Computed values

At the rVV10 level, MgCaSbI (space group #166) shows a C13 of 13.01 GPa, a C33 of 33.12 GPa, a C44 of 10.61 GPa and a Poisson's ratio ν_H in the Hill approximation of 0.269.
At the DFT (r2SCAN) level, a neutral C-on-Ge antisite (site 4 of 4) in SnGe7C2 (space group I-4m2) (50-atom cell) shows an electronic DOS in a window of about ±0.4 eV centered on the Fermi energy of 0.214 states/eV per atom.